DFT results

Formula	Symmetry	Functional	Remark	Bulk/shear modulus ratio	Longitudinal wave velocity [km/s]	Shear wave velocity [km/s]	Average elastic wave velocity v_m [km/s]	Debye characteristic temperature [K]	κ_ph,min [W/mK]
Ca₃Cu₂O₅	Immm, no. 71	r²SCAN	-	1.80	7.07	3.99	4.44	576	1.6
K₃Cu₃As₂	R-3m, no. 166	r²SCAN	-	2.12	3.39	1.83	2.04	209	0.47
Ru2Rh3Pt2	C2/m	r²SCAN	metallic, and in good metals electrons carry most of the heat	1.79	5.83	3.30	3.67	452	1.2
C₄H₈Cl₂CoO₂	C2/c, no. 15	r²SCAN+rVV10	-	1.86	4.02	2.25	2.51	344	1.0
C₄H₆N₂O₄	P-1, no. 2	r²SCAN+rVV10	-	2.26	4.33	2.29	2.56	372	1.2
Sc₂VTe₄	Cm, no. 8	r²SCAN+rVV10	-	1.59	4.04	2.36	2.62	259	0.54
LuWO₄	P2/c, no. 13	r²SCAN+U	-	2.35	5.28	2.75	3.08	403	1.2
LiEuBi	Pnma	r²SCAN+rVV10	-	1.22	3.12	1.96	2.16	214	0.43
CrIr₂	Pnma, no. 62	r²SCAN	metallic, and in good metals electrons carry most of the heat	1.52	5.32	3.15	3.49	436	1.1
Fe₅Ni₇	C2/m, no. 12	r²SCAN	metallic, and in good metals electrons carry most of the heat	2.90	5.76	2.80	3.14	420	1.3
Ag₄In₂Al	Cm, no. 8	r²SCAN	metallic, and in good metals electrons carry most of the heat	5.36	3.40	1.31	1.49	167	0.47
Hf₂PSe	R3m, no. 160	r²SCAN	metallic, and in good metals electrons carry most of the heat	2.09	4.54	2.46	2.74	307	0.74